Simulation summary

r²SCAN-D4/SMD//B3LYP-D4 run on reaction of SiF₃-N(SiH₃)₂ (cluster model of silicon nitride) with acetic acid in water that cleaves the Si-N bond, 3 further explicit waters, etchant at 1 mol/L, associative path (remark: this method missed its lab check; in ωB97M-V/SMD it lies below a neighboring minimum, so is no barrier from that side) finished: Gibbs free energy change from the isolated reactants to the second transition state (hydrogen transfer) at 25 °C = 0.6 kJ mol⁻¹
LC-ωPBE-D3(BJ)/SMD//B3LYP-D4 run on aqueous oxidation of the Si-P bond of SiH2(OH)-PH2 (a cluster model of phosphorus-doped silicon) by H2SO5, 3 further explicit waters, etchant at 1 mol/L, its parts already together, multistep oxidation (remark: this method missed its lab check; in ωB97M-V/SMD it lies below a neighboring minimum, so is no barrier from that side) finished: ΔG(separated reactants → TS2) at 25 °C with 2 H transfers in TS2 = -341.1 kJ mol⁻¹, Gibbs free energy of the fourth transition state (Si-P bond cleavage) relative to the separated reactants at 25 °C = -350.3 kJ mol⁻¹
LC-ωPBE-D3(BJ)/SMD//B3LYP-D4 run on the aqueous cleavage of the Si-O bond of Si(OSiH3)(CH3)2-OSiH3 (a cluster model of a low-k organosilicate) by HF with H3PO4, 3 further explicit waters, etchant at 1 mol/L, its parts already together, associative path (remark: this method missed its lab check; in ωB97M-V/SMD it lies below a neighboring minimum, so is no barrier from that side) finished: ΔG(TS2, Si–O cleavage + H transfer) vs. separated reactants at 25 °C = 77.9 kJ mol⁻¹
ωB97M-V/SMD//B3LYP-D4 run on aqueous-phase scission of the yttrium–oxygen bond in Y(OH)₂(H₂O)-OY(OH)₂(H₂O) (a molecular model for Y₂O₃) by the F⁻ ion, 3 further explicit waters, etchant at 1 mol/L, a path on which the metal first binds the new group (remark: this method missed its lab check; in ωB97M-V/SMD it lies below a neighboring minimum, so is no barrier from that side; includes the metal's uptake of water; the metal may hold too few waters; forms with a further bridge, which can be much lower, were left out) finished: ΔG(TS2, Y–O cleavage + H transfer) vs. separated reactants at 25 °C = -49.6 kJ mol⁻¹
r²SCAN-D4/SMD//B3LYP-D4 run on Ge–O bond cleavage in GeH(SiH₃)₂-OH (a cluster model of SiGe) by H₃PO₄ in aqueous solution, 3 further explicit waters, etchant at 1 mol/L, associative path (remark: this method missed its lab check; no saddle was found, so a constrained structure stands in for it) finished: ΔG(isolated reactants → transition state 2) for cleavage of the Ge–O bond at 25 °C = 15.0 kJ mol⁻¹
r²SCAN-D4/SMD//B3LYP-D4 run on aqueous oxidation of the Si-C bond in SiF₃-CH₂SiH₃, a cluster model of SiC or SiCO, by H₂O₂ with F⁻, 3 further explicit waters, etchant at 1 mol/L, its parts already together, multistep oxidation (remark: this method missed its lab check; in ωB97M-V/SMD it lies below a neighboring minimum, so is no barrier from that side) finished: Gibbs energy at 25 °C of the 2nd TS (Si–O bond formation, 2 hydrogen transfers) minus that of the separated reactants = 31.2 kJ mol⁻¹
ωB97M-V/C-PCM//B3LYP-D4 run on the aqueous cleavage of the Ge-N bond of GeF3-NH2 (a cluster model of the oxidised surface of a nitride of Ge) by acid hydrolysis with H3O⁺, 3 further explicit waters, etchant at 1 mol/L, associative path (remark: this method missed its lab check; in ωB97M-V/SMD it lies below a neighboring minimum, so is no barrier from that side) finished: Gibbs free energy change from the isolated reactants to the second transition state (hydrogen transfer) at 25 °C = 16.8 kJ mol⁻¹
PBE0-D3(BJ)/SMD//B3LYP-D4 run on rupture of the Si–N linkage upon H₂F₃⁻ attack on SiH(OH)₂–NHSiH₃ (a molecular model of silicon nitride) in aqueous media, 3 further explicit waters, etchant at 1 mol/L, associative path (remark: this method missed its lab check; in ωB97M-V/SMD it lies below a neighboring minimum, so is no barrier from that side) finished: ΔG(isolated reactants → transition state 2) for cleavage of the Si–N bond at 25 °C = -4.3 kJ mol⁻¹
PBE0-D3(BJ)/SMD//B3LYP-D4 run on aqueous Ga(OH)₂(H₂O)-AsH₂ + OH⁻ reaction (Ga–As cleavage, GaAs cluster model), 1 further explicit water, etchant at 1 mol/L, hydrolysis (remark: this method missed its lab check; in ωB97M-V/SMD it lies below a neighboring minimum, so is no barrier from that side; includes the metal's uptake of water; the metal may hold too few waters; with so few waters the separated reactants lie too high, so the etchant seems too reactive) finished: Gibbs free energy change from the isolated reactants to the second transition state (hydrogen transfer) at 25 °C = 0.1 kJ mol⁻¹
ωB97M-V/SMD//B3LYP-D4 run on aqueous Ge(OH)₃-OGe(OH)₃ + HF₂⁻ reaction (Ge–O cleavage, GeO₂ cluster model), no further explicit waters, etchant at 1 mol/L, associative path (remark: this method missed its lab check; the vibrations don't confirm a saddle; with so few waters the separated reactants lie too high, so the etchant seems too reactive) finished: ΔG(TS2, Ge–O cleavage + H transfer) vs. separated reactants at 25 °C = 13.2 kJ mol⁻¹
r²SCAN-D4/SMD//B3LYP-D4 run on aqueous-phase reaction of OH⁻ with Si(SiH₃)₃-SiH₃ (Si cluster model) that breaks the Si-Si bond, 3 further explicit waters, etchant at 1 mol/L, associative path (remark: this method missed its lab check; no saddle was found, so a constrained structure stands in for it; in ωB97M-V/SMD it lies below a neighboring minimum, so is no barrier from that side) finished: ΔG(TS2, Si–Si cleavage) vs. separated reactants at 25 °C = 47.6 kJ mol⁻¹
PBE0-D3(BJ)/SMD//B3LYP-D4 run on aqueous cleavage of the In-O bond of In(OH)2(H2O)-OGa(OH)2(H2O) (a cluster model of an oxide of In, Ga, Zn or Sn, such as IGZO or ITO) by HF with H3O⁺, 3 further explicit waters, etchant at 1 mol/L, its parts already together, a path on which the metal first binds the new group (remark: this method missed its lab check; includes the metal's uptake of water; the metal may hold too few waters; forms with a further bridge, which can be much lower, were left out) finished: ΔG(isolated reactants → transition state 2) for cleavage of the In–O bond at 25 °C = -64.6 kJ mol⁻¹